BaIrAs [P213] | r2SCAN | volume 25 Å³/atom
lanthanum trifluoride [P6₃/mmc, hexagonal] | r2SCAN | theoretical least direct gap 6.84 eV; vs measured: LaF3 (P-3c1): band gap = 10.0 eV (approximate value)
thorium orthogermanate [I4₁/amd, tetragonal] | r2SCAN | highest vibration at Γ, without the longitudinal shift 827 cm⁻¹ | scattering efficiency of the strongest Raman line between 700 and 1400 cm⁻¹ 115.7 10⁻⁹ per cm and steradian | scattering efficiency of all the Raman lines between 700 and 1400 cm⁻¹, longitudinal ones aside 242.4 10⁻⁹ per cm and steradian | share of the strongest Raman line between 700 and 1400 cm⁻¹ in the spectrum's area 27 %
PdSbSe [P2₁3, cubic] | r2SCAN | share of sunlight that a flat surface absorbs 47 % | transmittance of daylight through a film 200 nm thick 0.0 %
BaAu₅ [P6/mmm, hexagonal] | PBEsol | net magnetic moment 0.0 μB/atom
Li₃In₂ [R3̄m, rhombohedral] | r2SCAN | phonon-limited resistivity at 300 K along the best direction in r2SCAN 10.34 μΩ cm | ratio of the highest to the lowest resistivity by direction in r2SCAN 1.55 | phonon-limited resistivity at 77 K by Ziman's formula in r2SCAN 1.89 μΩ cm | rise of the phonon-limited resistivity with temperature at 300 K in r2SCAN 0.371 % per K | Drude lifetime of the electrons at 300 K in r2SCAN 13.9 fs | plasma energy in r2SCAN 5.49 eV
TaIBr3 [Immm] | r²SCAN+D4 | density 5.70 g/cm³ | energy above competing phases 7 meV/atom
Li₃BiBr₆ [P31m, trigonal] | r2SCAN | largest coupling of a longitudinal thickness vibration 5.8 % | largest longitudinal piezoelectric stress coefficient 0.31 C/m²